Simulation summary

## cubic K2SiF6(111) on hexagonal BaNiO3(10-10)
r2SCAN+rVV10 results
separation work: 0.518 J m⁻²
minimum interfacial distance: 2.81 Å
potential step due to the interface dipole: 0.100 eV

## cubic Au(100) on orthorhombic PtO2(110)
r2SCAN+rVV10 results
remark: this method failed a lab check: work of separation
separation work: 1.79 J m⁻²

## tetragonal BaS3(101) on tetragonal CuInSe2(101)
r2SCAN+rVV10 results
separation work: 0.461 J m⁻²
minimum interfacial distance: 2.21 Å
potential step due to the interface dipole: -0.982 eV

## orthorhombic IrSi(101) on cubic Au(111), lattice match 2
r2SCAN+rVV10 results
separation work: 2.58 J m⁻²
minimum interfacial distance: 2.39 Å
V_CPD: -0.0856 eV